O2ClF (Cc, monoclinic) by rev-vdW-DF2 (remark: doubtful) => me* 4.23 m_0
ZrSnPt2Se8 (P1, triclinic), (001) in-plane biaxial strain of +2% by r2SCAN+rVV10 => cell parameter a 7.250 Å, lattice constant b 7.258 Å, unit cell dimension c 13.14 Å, theoretical density 6.892 g/cm3, avg. NN distance rNN 2.559 Å, d_min(Zr–first shell) 2.601 Å
C14H24Pb2 (C2/m, monoclinic) by HSE06+D3 (remark: doubtful) => harmonic mean of the directional hole effective masses 3.232 m_0
Ag2NiAu (P4/mmm, tetragonal), under 4.5 GPa by MVS => average Fermi velocity 5.093 10⁵ m/s